Formula & Space group & Method & Shortest center-to-vertex distance in the Al coordination polyhedron [angstrom] & Longest Al bond length in the first coordination shell [angstrom] \\
\hline
InGaAl2N4 & Cm & PBEsol & 1.871 & 1.976 \\
AlB2N3 & Cm & rev-vdW-DF2 & 1.837 & 1.971 \\
Sb2RuAlO6 & C2/m & PBEsol & 1.826 & 1.965 \\
Ga2AlBAs4 & Pm & PBE & 2.441 & 2.469 \\
ScAl3O6 & Cm & r2SCAN & 1.750 & 2.047 \\
CoPtAl2 & P2/m & PBEsol & 2.482 & 3.047 \\
GaAl7N8 & Cm & PBEsol & 1.883 & 1.910 \\
CrAlB3 & Cm & PBEsol & 2.225 & 2.557 \\
In4GaAlSb6 & Cm & PBEsol & 2.676 & 2.717 \\
Ga3AlB2N6 & Cm & r2SCAN & 1.786 & 1.891 \\
aluminum tantalate & C2/c & PBEsol & 1.823 & 1.849 \\
YScAlInN4 & Cm & r2SCAN & 1.933 & 2.149 \\
In3Ga2AlN6 & Cm & PBE & 1.908 & 2.008 \\
Al2Cu & C2/m & r2SCAN & 2.596 & 2.847 \\
RhCu3Al8 & C2 & LDA & 2.518 & 3.227 \\
Sc2InAlN4 & P2/m & LDA & 2.114 & 2.156 \\